* Hf2CoNiSi2Ge2 [P1], P1 order with 38% unlike pairs: HSE06 theoretical VBM–CBM gap 0.0 eV
* ordered Sb3Te0.5Se1.5 [Pm, #6], under biaxial strain of +2.4% in the (100) plane: r²SCAN lattice parameter a 7.152 angstrom, lattice constant b 4.278 angstrom, lattice constant c 10.58 angstrom, calculated density 5.942 g/cc, mean nearest-neighbor separation 2.887 angstrom, shortest center-to-vertex distance in the Se coordination polyhedron 2.792 angstrom
* Nb3O6W [R3, #146]: HSE06 near-Fermi-level density of states (DOS, window half-width ≈ 0.2 eV) 0.475 states/eV per atom
* Mo8V [I4/mmm, #139], under biaxial strain of +1.6% in the (001) plane: BEEF-vdW near-Fermi-level density of states (DOS, window half-width ≈ 0.2 eV) 0.593 states/eV per atom, strain energy 11.53 meV atom⁻¹, mean in-plane stress σ_∥ (positive = tensile) 7.305 GPa